DFT results

According to hybrid DFT (HSE06), a (101) thin film of V₈Pt (around 11 Å thick, {310} surface in the parent cubic setting, substitutional Nb on the outermost V sites) has a computed energy gap of 0.00 eV.
According to HSE06+D3(BJ), a freestanding sheet of PtNb₂Se₆ [C2/m] (1 monolayer) has an electronic density of states near the Fermi level (within about 0.2 eV) of 0.144 states/eV per atom.
At the DFT (LDA) level, Sc at the Ta position in Ta₃Al₂C [P4₁32] (site fraction 1/12) (remark: doubtful: it includes the strain energy of another functional's geometry) shows a substitutional energy of -0.01 eV.
According to BLYP, Co substituting for Mg in ilmenite-type MgGeO3 [R-3] (1 in 8) (remark: doubtful: it includes the strain energy of another functional's geometry) has a substitutional energy of 4.62 eV.
According to hybrid DFT (HSE06), the BaZn₂Bi₂ (100) surface [I4/mmm] (7.5-Å-thick slab) has a computed energy gap of 0.00 eV.
According to DFT-PBEsol, CuMnSeTe [Cm] has an electronic density of states near the Fermi level (within about 0.4 eV) of 0.521 states/eV per atom and a largest on-site spin moment of 3.862 μB.
According to rVV10, SnGeBi₄Te₈ [P2/m] (remark: without LO-TO splitting) has a highest optical phonon frequency at Γ of 135 cm⁻¹.
According to PET-OMat-S (machine-learned potential), Se at the N position in CaMg₂N₂ [P3̄m1] (site fraction 1/12) has a substitutional energy of 0.50 eV.
According to HISS, B1 ScS has an electronic density of states near the Fermi level (within about 0.4 eV) of 0.410 states/eV per atom.
According to DFT (r2SCAN), Si substituting for Ge (site 8 of 9) in Ge9C [R3m] (1 in 36) has an electronic density of states near the Fermi level (within about 0.4 eV) of 0.069 states/eV per atom.
According to DFT (r2SCAN), a neutral missing Al atom (site 2 of 2) in montebrasite (LiHAlPO₅) (supercell size: 36 atoms) has an average outward displacement of the defect's nearest neighbors of 0.112 angstrom and a greatest distance moved by any host atom of 1.124 angstrom.
At the r²SCAN+D3(BJ)-ATM level, Si substituting for P in Cu3PSe4 [I-42m] (1 in 4) shows a substitutional energy of -1.32 eV.